r²SCAN+rVV10 predicts that La₆SbP₃S₂ (C2/m) has a reflectance (λ = 450 nm) of 30 %, a reflectance (λ = 550 nm) of 27 %, a reflectance (λ = 633 nm) of 25 % and a reflectance (λ = 650 nm) of 24 %.
r2SCAN predicts that CaPdAl₃ (P2₁/m) has a reflectance (λ = 450 nm) of 55 %, a reflectance (λ = 550 nm) of 58 %, a reflectance (λ = 633 nm) of 60 % and a reflectance (λ = 650 nm) of 61 %.
r²SCAN+rVV10 predicts that Y₄AsTe₂S (P2/m) has a reflectance (λ = 450 nm) of 23 %, a reflectance (λ = 550 nm) of 27 %, a reflectance (λ = 633 nm) of 32 % and a reflectance (λ = 650 nm) of 35 %.
r2SCAN gives SrNiZn₂Ga (P4/mmm) a reflectance (λ = 450 nm) of 60 %, a reflectance (λ = 550 nm) of 54 %, a reflectance (λ = 633 nm) of 48 % and a reflectance (λ = 650 nm) of 47 %.
r2SCAN predicts that Y₂CoRh (P4/mmm) has a reflectance (λ = 450 nm) of 48 %, a reflectance (λ = 550 nm) of 47 %, a reflectance (λ = 633 nm) of 47 % and a reflectance (λ = 650 nm) of 47 %.
r2SCAN gives TiCuSn (P6₃/mmc) a reflectance (λ = 450 nm) of 45 %, a reflectance (λ = 550 nm) of 41 %, a reflectance (λ = 633 nm) of 44 % and a reflectance (λ = 650 nm) of 44 %.
r2SCAN predicts that Na₆Au₇Cd₁₆ (Fm-3m) has a reflectance (λ = 450 nm) of 78 %, a reflectance (λ = 550 nm) of 74 %, a reflectance (λ = 633 nm) of 75 % and a reflectance (λ = 650 nm) of 75 %.
r2SCAN predicts that Hf2GeC (P63/mmc) has a reflectance (λ = 450 nm) of 51 %, a reflectance (λ = 550 nm) of 51 %, a reflectance (λ = 633 nm) of 51 % and a reflectance (λ = 650 nm) of 51 %.
r2SCAN predicts that Li₂AgIn (F-43m) has a reflectance (λ = 450 nm) of 59 %, a reflectance (λ = 550 nm) of 89 %, a reflectance (λ = 633 nm) of 92 % and a reflectance (λ = 650 nm) of 92 %.
r2SCAN gives ScAlGe2 (P4/mmm) a reflectance (λ = 450 nm) of 64 %, a reflectance (λ = 550 nm) of 67 %, a reflectance (λ = 633 nm) of 70 % and a reflectance (λ = 650 nm) of 71 %.
r2SCAN predicts that Rh₄IrPd (P4/mmm) has a reflectance (λ = 450 nm) of 78 %, a reflectance (λ = 550 nm) of 80 %, a reflectance (λ = 633 nm) of 82 % and a reflectance (λ = 650 nm) of 82 %.
r2SCAN predicts that RhAs₄ (P2₁/c) has a reflectance (λ = 450 nm) of 47 %, a reflectance (λ = 550 nm) of 44 %, a reflectance (λ = 633 nm) of 42 % and a reflectance (λ = 650 nm) of 42 %.
r2SCAN gives HfZrMnRh (P4mm) a reflectance (λ = 450 nm) of 55 %, a reflectance (λ = 550 nm) of 50 %, a reflectance (λ = 633 nm) of 51 % and a reflectance (λ = 650 nm) of 52 %.
r2SCAN gives Pt₅AuZn₂ (Pbam) a reflectance (λ = 450 nm) of 60 %, a reflectance (λ = 550 nm) of 70 %, a reflectance (λ = 633 nm) of 63 % and a reflectance (λ = 650 nm) of 62 %.
r2SCAN gives CaZrIr₂ (P4/mmm) a reflectance (λ = 450 nm) of 39 %, a reflectance (λ = 550 nm) of 48 %, a reflectance (λ = 633 nm) of 57 % and a reflectance (λ = 650 nm) of 58 %.
r2SCAN predicts that Ca7In10 (R-3m) has a reflectance (λ = 450 nm) of 58 %, a reflectance (λ = 550 nm) of 61 %, a reflectance (λ = 633 nm) of 61 % and a reflectance (λ = 650 nm) of 61 %.